| Compound | Case | Functional | Remark | Result |
|---|---|---|---|---|
| splitting of CHCHCC* into C2H2* + C2* on the mixed aluminum/iridium-terminated IrAl(110) surface | - | rev-vdW-DF2 | not checked against measurements | surface reaction energy ΔE, each adsorbate in its own cell -0.18 eV |
| bare Si(100), with buckled dimers (p(2×2)) | reaction GeCl4 → GeCl3* + Cl*, 1.18 nm² cell | optB88-vdW//r²SCAN+rVV10 | not checked against measurements | ΔE_r for forming the adsorbed products from the non-interacting reactants -3.28 eV |
| the reaction Ta(CO)3* → Ta(CO)2* + CO* on Al-terminated Al3Ta(110) | - | optB88-vdW//rev-vdW-DF2 | this method puts whole depositions too far uphill | surface reaction energy ΔE, each adsorbate in its own cell 0.90 eV |
| amorphous Al2O3 surface with an OH density of 7.2 nm⁻² | reaction [C3H4F3S]* + MoCl5 → Cl* + [C3H4F3S]MoCl4 at a full inhibitor layer of CF3C2H4SH (bound by CF3C2H4SH + OH* → C3H4SF3* + H2O; 2.7 per nm²), less one molecule per cell,, cell footprint 1.11 nm² | rev-vdW-DF2//r²SCAN+rVV10 | not checked against measurements; one patch of a glass that a learned potential made; the slab has a lower form | reaction energy between isolated reactants and isolated products -0.62 eV |
| elementary step NbCl2* + * → NbCl* + Cl* on NbSi2(10-12) with Si termination | - | RPBE//rev-vdW-DF2 | this method puts whole depositions too far uphill; the surface itself rearranges | surface reaction energy ΔE, each adsorbate in its own cell -0.66 eV |
| bare Ru(0001) | reaction MoO2Cl2 → MoOCl2* + O* at a full inhibitor layer of acetic acid (bound by AcOH → C2H3O2* + ½ H2; 7.6 per nm²), less one molecule per cell,, 1.57 nm² cell | r²SCAN+rVV10 | not checked against measurements | ΔE_r for forming the adsorbed products from the non-interacting reactants -0.52 eV |
| fragmentation of surface-bound Mo(NH3)Br4 into surface-bound MoBr4 and NH3 on the (001) face of beta-Mo2N terminated by molybdenum and nitrogen | - | r²SCAN+rVV10//rev-vdW-DF2 | this method puts whole depositions too far uphill; may include the slab's own magnetism; the program warned about an electronic state | surface reaction energy ΔE, each adsorbate in its own cell -0.46 eV |
| the reaction Rh(cyclo[C(CH2)CHCHCHCH])* → Rh* + cyclo[C(CH2)CHCHCHCH]* on Rh(111) | - | rev-vdW-DF2 | this method puts whole depositions too far uphill | surface reaction energy ΔE, each adsorbate in its own cell 0.00 eV |
| bare W(110) surface | reaction HfCl4 → HfCl3* + Cl* at a full inhibitor layer of butylamine (bound by BuNH2 → C4H10N* + ½ H2; 6.1 per nm²), cell footprint 1.48 nm² | r²SCAN+rVV10 | not checked against measurements | ΔE_r for forming the adsorbed products from the non-interacting reactants 1.39 eV |
| cyclo[C(CHCH)CHCHCHCH]* + O* → cyclo[C(CHCH)CCHCHCH]* + OH* on Ir(211) | - | RPBE//rev-vdW-DF2 | not checked against measurements | surface reaction energy ΔE, each adsorbate in its own cell 0.42 eV |
| amorphous SiO2 surface with an OH density of 4.1 nm⁻² | reaction O-H* + O-Sn(NMe2)3* → (O)2Sn(NMe2)2* + HNMe2 (later ligand exchange; following O-H* + Sn(NMe2)4 → O-Sn(NMe2)3* + HNMe2; the grafted Sn is bonded to one O of the surface), cell cross-section 1.45 nm² parallel to the surface | ωB97M-V//r²SCAN+rVV10 | not checked against measurements; one patch of a glass that a learned potential made | ΔE_rxn (separated products) 0.44 eV; ΔE(ads. products), pre-desorption reaction energy -0.47 eV; energy cost of desorbing the gaseous product from the surface 0.91 eV |
| ZnO(10-10) (wurtzite, P6_3mc, bare surface) | ligand transfer O* + CCl4 → O-CCl3* + Cl*, which hands Cl to a top Zn atom (originally bonded to 3 O), simulation cell with a 1.34 nm² cross-section parallel to the surface | rev-vdW-DF2//r²SCAN+rVV10 | not checked against measurements; other bonds change too | E(product) − E(separated reactants) -3.00 eV |
| bare (10-10)-oriented AlN substrate | etch step ClF3(g) → ClF (on 1 N) + 2 F (each on 1 Al) (ClF3 breaking its Cl-F bond), computational cell spanning 0.93 nm² in the surface plane | r²SCAN+rVV10 | not checked against measurements | E(product) − E(separated reactants) -6.84 eV |
| reaction Ni(cyclo[CCHCHCHCH])(NO)* → Ni(NO)* + cyclo[CCHCHCHCH]* on Ni-terminated δ-Ni2Si(100) (axes b < a < c) | - | RPBE//rev-vdW-DF2 | this method puts whole depositions too far uphill | surface reaction energy ΔE, each adsorbate in its own cell -0.16 eV |
| HfAl2O5 glass | reaction Hf-O + HF → Hf-F + H-O of one molecule with one Hf-O bond, at one 2.07 Å bond picked for a low product, with the attacked Hf bonded to 7 O, and the leaving O to 2 Al and 1 Hf at angles of 103° and 104° to the bond | r²SCAN+rVV10 | this method missed its lab check on reaction energies; a learned potential made the glass; other bonds change too; the search is unsure in glasses with a metal; the molecule splits at another bond first; the attacked bond doesn't fully break | Δ_rE relative to the infinitely separated molecule and glass, negative if exoergic -1.45 eV |
| formation of cyclo[CH2CH2CH2CH2CH2CH]* and H* from cyclo[CH2CH2CH2CH2CH2CH2]* on the Co(0001) facet | - | optB88-vdW//rev-vdW-DF2 | not checked against measurements | surface reaction energy ΔE, each adsorbate in its own cell 0.39 eV |
| bare (100) face of TiN | reaction IMe → C5H7N2* + H* (by C-H scission, on the surface's metal atoms; IMe = 1,3-dimethylimidazol-2-ylidene), cell footprint 1.16 nm² | optB88-vdW//r²SCAN+rVV10 | not checked against measurements | ΔE_r for forming the adsorbed products from the non-interacting reactants -1.26 eV |
| splitting of MoO2(CH3)I* into co-products MoO2I* and CH3* on the (321) face of molybdenum | - | r²SCAN+rVV10//rev-vdW-DF2 | this method puts whole depositions too far uphill | surface reaction energy ΔE, each adsorbate in its own cell -0.35 eV |
| H-transfer step from adsorbed CH2CH to the Cu(111) surface, CH2CH* → CH2C* + H* | - | r²SCAN+rVV10//rev-vdW-DF2 | not checked against measurements | surface reaction energy ΔE, each adsorbate in its own cell 0.28 eV |
| hydrogen transfer from adsorbed SiHBr2 to the Si-terminated TiSi(210) surface (b < c < a setting) to form adsorbed SiBr2 | - | r²SCAN+rVV10//rev-vdW-DF2 | not checked against measurements | surface reaction energy ΔE, each adsorbate in its own cell 0.14 eV |
| Re(0001) with 5.7 Cl/nm² on the terrace | etch step *ReCl3 + *Cl → ReCl4(g) (the Re is an adatom, and takes Cl from the terrace), simulation cell with a 1.05 nm² cross-section parallel to the surface | RPBE//r²SCAN+rVV10 | not checked against measurements | reaction energy with the adsorbed products as the final state 0.02 eV; ΔE_r to the lowest-energy adsorbed product found -0.23 eV |
| reaction Sc(Cp)* → Sc(cyclo[CCHCHCHCH])* + H* on Al/Sc-terminated Al3Sc(111) precovered with 13.8 Al per nm² | 1.16 nm² of surface per periodic cell | r²SCAN+rVV10//rev-vdW-DF2 | this method puts whole depositions too far uphill; the surface itself rearranges | surface reaction energy ΔE, each adsorbate in its own cell 0.55 eV |
| dissociation of adsorbed SiClN(CH3)2 into adsorbed N(CH3)2 and adsorbed SiCl on the Ru/Si-terminated (110) surface of CsCl-type RuSi | - | rev-vdW-DF2 | not checked against measurements | surface reaction energy ΔE, each adsorbate in its own cell 0.92 eV |
| reaction Al(N(CH3)2)2(Cp)* → Al(N(CH3)2)2* + (Cp)* on Al-terminated Al3Ti(110) | - | RPBE//rev-vdW-DF2 | this method puts whole depositions too far uphill | surface reaction energy ΔE, each adsorbate in its own cell -0.62 eV |
| amorphous Si3N4, surface groups: 4.3 NH2/nm² + 4.3 NH/nm² | reaction [C4H10O3Si]H* + Hf(NMe2)4 → [C4H10O3Si]Hf(NMe2)3* + HNMe2 (Hf(NMe2)4 = tetrakis(dimethylamido)hafnium) at a full inhibitor layer of butyltrihydroxysilane (bound by Si(nBu)(OH)3 + NH2* → SiC4H11O3* + NH3; 3.4 per nm²), less one molecule per cell,, cell footprint 1.16 nm² | optB88-vdW//r²SCAN+rVV10 | not checked against measurements; its edge-sharing tetrahedra may be unusually reactive; one patch of a glass that a learned potential made; the reference layer relaxed to a lower form; the separated products may be too high; the slab has a lower form | reaction energy between isolated reactants and isolated products -1.42 eV |
| SiCl2I2(ads) → SiCl2I(ads) + I(ads) on Si-terminated tetragonal MoSi2(112) | - | r²SCAN+rVV10//rev-vdW-DF2 | not checked against measurements; an adsorbate has partly split | surface reaction energy ΔE, each adsorbate in its own cell -1.64 eV |
| amorphous InGaZnO4 with 6.9 OH per nm² | reaction O-H* + SiHCl3 → O-SiHCl2* + HCl (first ligand exchange), 1.16 nm² cell | rev-vdW-DF2//r²SCAN+rVV10 | not checked against measurements; one patch of a glass that a learned potential made | reaction energy with reactants and products at infinite separation -0.62 eV; reaction energy from separated reactants to separated products at the most favorable site found -0.75 eV; relative energy of the adsorbed product state before desorption (separated reactants = 0) -1.07 eV; ΔE for desorption of the volatile product 0.44 eV |
| elementary step SiClF2* + * → SiF2* + Cl* on NiSi2(111) with Si termination | - | optB88-vdW//rev-vdW-DF2 | not checked against measurements | surface reaction energy ΔE, each adsorbate in its own cell 0.20 eV |
| amorphous HfO2 surface with an OH density of 6.7 nm⁻² | reaction [C6H5N]H* + Hf(OtBu)4 → [C6H5N]Hf(OtBu)3* + tBuOH (Hf(OtBu)4 = tetrakis(tert-butoxo)hafnium) at a full inhibitor layer of aniline (bound by aniline + OH* → C6H6N* + H2O; 4.2 per nm²), cell footprint 1.19 nm² | r²SCAN+rVV10 | not checked against measurements; one patch of a glass that a learned potential made | reaction energy between isolated reactants and isolated products 2.23 eV |
| reaction Al(C2H5)2* + CuI* → Al(C2H5)2I* + Cu* on the Al-terminated θ-CuAl2(001) surface | - | rev-vdW-DF2 | this method puts whole depositions too far uphill; the surface itself rearranges | surface reaction energy ΔE, each adsorbate in its own cell 0.03 eV |
| 2×1-reconstructed Si(001) with rebonded SB steps, otherwise Cl-terminated | reaction Cl* + H* → HCl(g) (recombinative desorption) at two neighbouring rebonded atoms at a step's foot (Ge-Cl and Ge-H), cell cross-section 4.73 nm² parallel to the surface | HSE06-D3(BJ)//r²SCAN+rVV10 with a ωB97M-V cluster correction | not checked against measurements; a state with two lone dangling bonds may have a lower, spin-polarized form | ΔE(ads. products), pre-desorption reaction energy 1.90 eV |
| the reaction SiClCH2CHCH2* → SiCH2CHCH2* + Cl* on Si-terminated IrSi(011) (axes b < a < c) | - | rev-vdW-DF2 | not checked against measurements | surface reaction energy ΔE, each adsorbate in its own cell 0.01 eV |